Computed values

1. GaN (gallium nitride), vacancy–aluminum complex ($\mathrm{v_{Ga}}$–$\mathrm{Al_{Ga}}$), charge -2, spin 1/2, about C1 symmetry, nucleus: Ga with 4 N at 1.92 to 1.95 Å, 1.93 Å from the atom with the most spin: HSE06 (remark: the isotropic part lacks core polarization) ⁶⁹Ga isotropic hyperfine coupling -97.0 MHz, anisotropic part (A∥ − a$_{iso}$)/2 of the ⁶⁹Ga hyperfine interaction 3.21 MHz